We ran r2SCAN+rVV10 on a polar o-phase (Pca21) HfO2 (001) film with 6 layers of metal ions and vacuum on both sides (polar c axis, 1 H2O adsorbed on each surface per 26 Å² cell, surfaces labeled by the as-cut polarization) (remark: not checked against measurements; the film left that phase as it relaxed, and what it became depends on the search; sensitive to the arrangement of H) and found that its vacuum level difference between the polar faces (positive minus negative) is 0.00 eV.
We ran HSE06 on r2SCAN+rVV10 geometries on a polar o-phase (Pca21) Hf0.5Zr0.5O2 (101) film with 8 layers of metal ions and vacuum on both sides (polar axis c, Hf and Zr in alternate planes, at -1.5% biaxial strain, with 1 × (OH⁻ added on the positive face and H⁺ added on the negative face) per 36 Å² cell) (remark: not checked against measurements; sensitive to the arrangement of H) and found that its vacuum level difference between the polar faces (positive minus negative) is 0.10 eV.
When a polar o-phase (Pca21) ZrO2 (011) film with 8 layers of metal ions and vacuum on both sides (polar axis [001], HCl-covered surfaces (3 HCl/38 Å² each)) is calculated with r2SCAN+rVV10 (remark: not checked against measurements; it may have no barrier to the lower form; some molecules are loosely bound and turn easily; sensitive to the arrangement of H; only metastable), the vacuum level difference between the polar faces (positive minus negative) is -1.16 eV.